compound; symmetry; case; measured; functional; remark; result
ScPt2Si2; P4/nmm; (100) surface, 9.7 Å film; -; HSE06; -; near-Fermi-level density of states (DOS, window half-width ≈ 0.2 eV) 0.433 states/eV per atom
tetragonal TaWAu; No. 129; (100)-oriented surface, 8.2 Å thin film; -; LDA; -; near-Fermi-level density of states (DOS, window half-width ≈ 0.2 eV) 0.787 states/eV per atom
hexagonal Y3NiIn5; No. 189; -; -; GGA-PBEsol; -; "near-Fermi-level density of states (DOS, window half-width ≈ 0.2 eV) 0.355 states/eV per atom; Hill shear modulus 48.46 GPa; modulus of elasticity (Hill average) 120.1 GPa; second-order elastic constant C11 132.4 GPa; second-order elastic constant C12 48.02 GPa; second-order elastic constant C13 53.78 GPa"
hexagonal Hf3C2Sn; No. 194; point defect B(i)^×, supercell of 36 atoms; -; r²SCAN; -; near-Fermi-level density of states (DOS, window half-width ≈ 0.4 eV) 0.280 states/eV per atom
hexagonal LaZnAsN; No. 186; point defect V(N)^×, supercell of 32 atoms; -; r2SCAN+SOC; -; near-Fermi-level density of states (DOS, window half-width ≈ 0.4 eV) 0.585 states/eV per atom
trigonal SrLaAg2Ge2; No. 164; -; -; PET-OMAD-S (machine-learned potential); doubtful: it relaxed to a cell whose proportions differ from the given one's by over 8%; volume per atom 24 A^3/atom
cubic WIr3; No. 221; (111)-oriented surface, 8.9 Å thin film; -; SOGGA; -; surface energy 2.8 J m-2
MgBi2F12; P-1; sheet, 1 layer; -; rVV10; -; E_vac − E_CBM 8.2 eV
TiCu2Al; P63/mmc; (10-10) surface, 7.1 Å film; -; HSE06; -; workfunction 3.9 eV
monoclinic CaSnP2O8; No. 12; -; -; AK13; -; CBM effective mass 1.15 m_e
rhombohedral Ti2GaN; No. 160; (11-20)-oriented surface, 8.9 Å thin film; -; HSE06; -; workfunction 3.2 eV
baddeleyite-type TiO2; -; (010)-oriented surface, 4.9 Å thin film; bulk TiO2 (anatase, I41/amd): band gap 3.2 eV (bulk); SCAN; -; theoretical bandgap energy 3.3 eV
orthorhombic ScPtGe; No. 62; -; -; PET-OMat-S (machine-learned potential); -; volume per atom 18 A^3/atom
monoclinic Ca3Ir2B; No. 15; (110)-oriented surface, 12.2 Å thin film; -; HSE06; -; workfunction 2.9 eV
monoclinic Zr3S3Se2Te; No. 8; -; -; HSE06+D3; -; volume per atom 26 A^3/atom
hexagonal Sr2CoCuP2; No. 187; (11-20)-oriented surface, 3.9 Å thin film; -; r²SCAN; -; maximum site-projected spin moment 1.708 μ_B
Ta5VC3; P3m1; neutral Ta vacancy (site 2 of 5), 36-atom cell, from the pure elements; -; r²SCAN; -; defect formation enthalpy ΔHf 5.3 eV
hexagonal CaHSBr; No. 186; point defect Se(Br), substituted fraction x = 1/18; -; r²SCAN; -; "cell spin magnetic moment 1 μ_B; maximum site-projected spin moment 0.693 μ_B"
rhombohedral Sr2P; No. 166; (11-20)-oriented surface, 11.1 Å thin film; -; vdW-DF3-opt1; -; workfunction 2.8 eV
tetragonal Ti4O5; No. 87; -; -; vdW-DF3-opt2; -; near-Fermi-level density of states (DOS, window half-width ≈ 0.4 eV) 0.505 states/eV per atom
beta-Si3N4; -; point defect Mn(Si), substituted fraction x = 1/18; -; r²SCAN; -; "cell spin magnetic moment 3 μ_B; maximum site-projected spin moment 2.415 μ_B"
Sc4SnC2Se; P-6m2; neutral C vacancy, 32-atom cell, from the pure elements; -; HSE06; doubtful: it includes the strain energy of another functional's geometry; defect formation enthalpy ΔHf 2.0 eV
tetragonal MgLaZn2In; No. 119; (100)-oriented surface, 4.4 Å thin film; -; r²SCAN; -; "avg. NN distance rNN 2.682 Å; vertical distance between the film's topmost and bottommost nuclei 2.862 Å; smallest interatomic separation 2.477 Å"
Co5NiGa6; -; (010) film, about 12 Å thick ({110} on the underlying cubic axes); -; GGA-PBEsol; -; net magnetic moment μ 0.0 μB/atom